WMoRuCo₅ (C2, No. 5); HISS; mean density of states in a window of roughly ±0.4 eV centred on E_F: 0.364 states/eV per atom